Calculated properties

Sc3As2Se (No. 71) by MACE-MPA-0 (machine-learned potential) (remark: without LO-TO splitting) → highest optical phonon frequency at Γ 231 1/cm
Y2SnN2 (No. 139) by MACE-MPA-0 (machine-learned potential) (remark: doubtful: it relaxed to a cell whose proportions differ from the given one's by over 8%; without LO-TO splitting) → highest optical phonon frequency at Γ 457 1/cm
BaPtSeO6 (No. 149) by r2SCAN+D3(BJ) (remark: without LO-TO splitting) → highest optical phonon frequency at Γ 704 1/cm
RhCu2Ga (No. 123), +1% uniaxial strain along [110] by HSE06 (remark: without LO-TO splitting) → highest optical phonon frequency at Γ 237 1/cm